With r²SCAN, we obtain for diffusion of interstitial argon in IrSi (iridium monosilicide) in Pnma (on the way Ar takes a site of Si and pushes that atom out, at the highest saddle for diffusion within the (001) plane, Ar next to 3 Ir and 3 Si, host Ir/Si displaced off the lattice sites) a vibrational energy ħω of Ar in the fixed host (lower of two modes across the path) of 24 meV and a vibrational energy ħω of Ar in the fixed host (higher of two modes across the path) of 44 meV.